First-principles data

Ba3Ga4Mg4 (Immm, orthorhombic)
functional: DFT-r2SCAN
imaginary dielectric function ε2 (interband only) at 3 eV: 9.3
imaginary dielectric function ε2 (interband only) at 5 eV: 4.9

Ba3PdIn3Sn2 (P-62m)
functional: DFT-r2SCAN
mean Ba Bader volume: 28.4 Å3
mean Pd Bader volume: 28.1 Å3
mean In Bader volume: 29.9 Å3
mean Sn Bader volume: 39.1 Å3

O6Pb2SbYb (C2/m, monoclinic)
functional: DFT-r2SCAN
valence band effective density of states Nv at 300 K: 5.1e+20 cm⁻³
separation of the two highest valence bands in the VBM spin channel: 0.03 eV
energy separation between the spin-up and spin-down valence-band maxima: 0.04 eV

MoS4Se4W3 (P3m1, trigonal)
functional: r2SCAN shifted to the HSE06 gap with spin–orbit coupling
n∞: 3.45
optical dielectric constant: 11.9
refractive index n (λ = 589 nm): 4.24
optical birefringence (λ → ∞): 0.732
double refraction for 589 nm light: 1.455
threshold energy for direct absorption of 1 per micrometer: 1.73 eV

ScTi (Pbcm, orthorhombic)
functional: DFT-r2SCAN
density of electronic states at εF: 0.27 per eV per atom

Nb3ReTa4 (P4/mmm, tetragonal)
functional: DFT-r2SCAN
reflectivity (450 nm): 51 %
reflectivity (550 nm): 51 %
reflectivity (633 nm): 53 %
reflectivity (650 nm): 54 %

Ca3Ge4 (P63/m, hexagonal)
functional: DFT-r2SCAN
energy above the convex hull: 13 meV atom⁻¹
crystal binding energy relative to isolated atoms: 3.77 eV/atom
calculated density: 4.11 g/cm³

K2S2SeTh (C2/m, monoclinic)
functional: r2SCAN+rVV10 shifted to the HSE06 gap
refractive index at 8° from [001] at a wavelength of 589 nm: 2.15
index of refraction at 589 nm approximately perpendicular to the bc-plane: 2.25
b-axis refractive index at 589 nm: 2.26